Calculated properties

When InGaNSb (space group R3m, No. 160) (uniaxial ε_[0001] = -2.4%, ε<sub>⊥</sub> = 0) is calculated with GGA-PBEsol (remark: doubtful), the mean Fermi velocity is 4.184 10⁵ m/s and the energy relative to the unstrained cell is 5.116 meV/atom. When a sheet of Sb4Se3Te3 is calculated with GGA-PBE (remark: doubtful), the ionization energy is 5.0 eV. When a sheet of W2Se3Te (-1.5% uniaxial strain in its plane, at right angles to a shortest lattice vector) is calculated with HSE06@PBE (remark: doubtful), the ionization energy is 5.3 eV. We ran GGA-PBEsol on 2H-AlN and found that its mean electronic relative permittivity is 4.610, its long-wavelength refractive index (mean over directions) is 2.147 and its birefringence (extraordinary less ordinary index) is 0.053. In experiments on it, the electronic permittivity is 4.6 and the refractive index is 2.2.